First-principles data

Within r2SCAN+rVV10, a sheet of FeI2 in P-3m1 (4 layers) is found to have a vacuum work function of 5.0 eV.
A two-dimensional structure of ordered NbSe0.5Te1.5 was studied in GGA-PBE, where its vacuum work function equals 5.1 eV.
The (100) surface of rutile WO2 in P42/mnm (12.3 Å film) was studied in GGA-PBE, where its vacuum work function equals 5.9 eV. In the lab, WO2 (P21/c) shows a work function of 4.95 eV.
Within GGA-PBE, a (001) slab of Mg2Cd in Cmcm, orthorhombic (12.6 Å thick film) is found to have a vacuum work function of 3.8 eV.
Within GGA-PBE, P substituting for Se (next to 3 Sb) in a sheet of InSbSe3 (16.7% P) (remark: doubtful) is found to have a vacuum work function of 5.9 eV.
Within GGA-PBE, a (001) slab of rock-salt ScS (10.3 Å thick film) is found to have a vacuum work function of 2.8 eV.
The (100) surface of LaRu2Si2 in I4/mmm (6.3 Å film) was studied in r²SCAN, where its vacuum work function equals 4.1 eV.
Within GGA-PBEsol, antimony substituting for hafnium (Sb_Hf) in a sheet of ordered Hf0.5Ti0.5Se2 (site fraction 1/6) is found to have a vacuum work function of 5.5 eV.
Within PBE+rVV10L, a (100) slab of ZrCuSiP in P4/nmm, tetragonal (3.6 Å thick film) is found to have a vacuum work function of 4.7 eV.
Within GGA-PBE, a (001) slab of fcc Rh (9.6 Å thick film) is found to have a vacuum work function of 5.1 eV. Measurements on Rh (fcc, Fm-3m) find a work function of 4.98 eV (298 K).
Within GGA-PBE, the (010) surface of Mo2C in Pbcn (12.1 Å film) is found to have a vacuum work function of 4.1 eV. In experiments on Mo2C (phase not stated), the work function is 4.74 eV.
A (111) slab of YB6 in Pm-3m, cubic (9.3 Å thick film) was studied in r²SCAN, where its vacuum work function equals 4.3 eV. In the lab, YB6 (Pm-3m) shows a work function of 2.22 eV (thermionic emission).
A (110) slab of Ni2AuSn in Fm-3m, cubic (6.5 Å thick film) was studied in GGA-PBE, where its vacuum work function equals 4.8 eV.
Within GGA-PBE, a (110) slab of MnCo2Au in Pmm2, orthorhombic (4.3 Å thick film) is found to have a vacuum work function of 4.6 eV.
Within vdW-DF, a (110) slab of MnNi4 in I4/mmm, tetragonal (5.1 Å thick film) (remark: doubtful) is found to have a vacuum work function of 4.5 eV.
A two-dimensional structure of HfSeTe in P3m1, trigonal (number of layers: 1) was studied in LDA, where its vacuum work function equals 5.0 eV.